Compound & Symmetry & Method & Remark & Heat of formation [eV per atom] & experimental value \\
\hline
CdGa4S7 & C2/c & r²SCAN & - & -0.8 & - \\
HgPb$_{5}$Se$_{6}$ & C2/m, No. 12 & PBEsol & - & -0.4 & - \\
Ca5PdAg4 & P4/mmm & r²SCAN & - & -0.4 & - \\
Ag$_{2}$SrTe$_{2}$ & I4/mmm, No. 139 & MACE-MPA-0 (machine-learned potential) & - & -0.7 & - \\
Ag$_{2}$BeGeO$_{4}$ & I$\bar{4}$, No. 82 & HSE06 & - & -1.4 & - \\
Sr2CoPt3Si4 & P-4m2 & r²SCAN+rVV10 & - & -0.8 & - \\
Cr$_{2}$HfN$_{4}$V & R3m, No. 160 & SevenNet-l3i5 (machine-learned potential) & - & -0.9 & - \\
FePdPt$_{2}$ & Imm2, No. 44 & r²SCAN & doubtful: it includes the strain energy of another functional's geometry & -0.1 & - \\
FO$_{4}$Rb$_{3}$ & I4/mmm, No. 139 & SevenNet-0 (machine-learned potential) & - & -1.3 & - \\
Ni3Cu & Pmmn & MACE-MPA-0 (machine-learned potential) & - & 0.1 & - \\
CoNi$_{4}$Ru$_{2}$ & Imm2, No. 44 & HSE06 & doubtful: it includes the strain energy of another functional's geometry & 0.1 & - \\
F$_{3}$Lu & P6$_{3}$/mmc, No. 194 & SevenNet-0 (machine-learned potential) & - & -4.0 & F3Lu (orthorhombic, Pnma): formation enthalpy = -1701 kJ/mol \\
AsAu$_{3}$BaPb$_{4}$Sr & Pmm2, No. 25 & r²SCAN+SOC & - & -0.5 & - \\
As$_{2}$Os$_{2}$SeTe & P$\bar{1}$, No. 2 & HSE06 & - & -0.4 & - \\
ordered Mg$_{0.125}$Zn$_{0.875}$Se & I$\bar{4}$2m, No. 121 & PET-OMat-S+D3(BJ) (machine-learned potential) & - & -0.7 & - \\
AuBi$_{3}$O$_{6}$ & P2/m, No. 10 & SevenNet-l3i5+D3(BJ) (machine-learned potential) & - & -1.0 & - \\
NiPt4Al5 & P3m1 & PET-OMat-S (machine-learned potential) & - & -0.5 & - \\
HfPt$_{2}$S$_{2}$Se$_{4}$ & Cm, No. 8 & r²SCAN+rVV10 & doubtful: it includes the strain energy of another functional's geometry & -0.8 & - \\
PbSe$_{3}$Sn$_{2}$ & P$\bar{3}$m1, No. 164 & r²SCAN & - & -0.5 & - \\
Cu$_{2}$GeO$_{3}$ & Imm2, No. 44 & PBEsol & - & -0.9 & - \\
ordered Sr$_{0.2}$Ca$_{0.8}$Ag & P4/mmm, No. 123 & BLYP & doubtful: it includes the strain energy of another functional's geometry & -0.4 & - \\
C$_{2}$N$_{3}$Na & Pnma, No. 62 & PBEsol & - & 0.0 & - \\
Ti2TaAl3 & Cmmm & RPA@r²SCAN & - & -0.4 & - \\
CdCl$_{6}$RbSb & P312, No. 149 & MACE-MPA-0 (machine-learned potential) & - & -1.3 & - \\